MS2 predicts that Al substituting for Si (site 1 of 4) in 8H-SiC (P63mc) (12.5% Al) (remark: doubtful) has a net spin moment of the cell of 0.000 μB and a largest spin moment on one atom of 0.000 μB. r2SCAN meta-GGA predicts that NiSi (010) (Pmmn) (16.4 Å film) has a mean distance to the nearest neighbour of 2.313 Å, a distance between the film's outermost nuclei of 14.66 Å and a shortest distance between two atoms of 2.253 Å. DFT (PBE) predicts that FeCoNi (P3m1) (under +1.5% of biaxial strain in the (0001) plane) has a lattice constant a of 2.536 Å and a lattice constant c of 6.132 Å. DFT (PBEsol) gives a neutral Sc-on-Y antisite in YScInN3 (Imm2) (30-atom cell) a mean outward shift of the defect site's first shell of neighbours of -0.072 Å and a largest shift of a host atom of 0.079 Å. DFT (PBE) predicts that Cu2Al3 (0001) (P-3m1) (5.1 Å film) has a mean distance to the nearest neighbour of 2.506 Å, a distance between the film's outermost nuclei of 3.333 Å and a shortest distance between two atoms of 2.486 Å. DFT-LDA gives ε-Cu3Sn (100) (Pmmn) (4.3 Å film) a work function of 4.74 eV. DFT (PBEsol) gives a zirconium substitutional on lanthanum (Zr_La) in LaB6 (Pm-3m) (1 in 4) a density of states within about 0.4 eV of the Fermi level of 0.144 states/eV per atom. DFT (PBEsol) predicts that face-centered cubic La (001) (5.1 Å film) has a density of states within about 0.2 eV of the Fermi level of 2.556 states/eV per atom.